baddeleyite (ZrO2), N–La complex (N_O–La_Zr), charge +1, spin 1/2, on the O site with 3 Zr at a mean 2.09 Å, about C1 symmetry, nucleus: Zr with 7 O at 2.04 to 2.31 Å, 3.15 Å from the atom with the most spin by PBEsol on HSE06 geometries => ⁹¹Zr nuclear quadrupole coupling constant (NQCC) -36.6 MHz, Voronoi atomic spin population ρ 0.014 electrons